Computed values

When a substrate-free Hf$_{0.5}$Zr$_{0.5}$O$_{2}$ film with a thickness of 2 cation layers, cut parallel to the (010) plane of the polar Pca21 crystal (polar axis along c, alternating Hf and Zr planes, clean surfaces) is calculated with PBEsol on r2SCAN+rVV10 geometries (remark: not checked against measurements; it may have no barrier to the lower form; only metastable), the surface energy (mean of both faces) is 1.65 J/m2. We ran optB88-vdW//rev-vdW-DF2 on the MeCpH-forming step cyclo[C(CH$_{3}$)CH$_{2}$CH$_{2}$CHCH]* → MeCpH* + H* on Rh (100) (MeCpH: 1-methylcyclopentadiene) (remark: the same calculation in rev-vdW-DF2 missed its lab check) and found that its activation barrier from the adsorbed reactant is 0.32 eV. We ran r²SCAN on a carbon-on-oxygen substitution paired with a carbon-on-aluminum substitution in alpha-Al$_{2}$O$_{3}$ in R$\bar{3}$c, no. 167 (charge 0, C1 symmetry, local vibrational mode: the 2nd highest of 3) (remark: its lab check passed, but had no case like this) and found that its harmonic wavenumber is 1088 cm-1, its harmonic wavenumber (¹³C in place of ¹²C at both of the defect's C) is 1059 cm-1 and its harmonic wavenumber (¹⁸O in place of ¹⁶O at an O 1.37 Å from the defect's C) is 1078 cm-1. When LuCu2 in Imma is calculated with TASK (remark: not checked against measurements), the Fermi surface area summed over both spins is 27.3 Å⁻², the mean Fermi velocity is 6.40 ×10⁵ m/s and the density of states at the Fermi level is 0.497 states/(eV atom).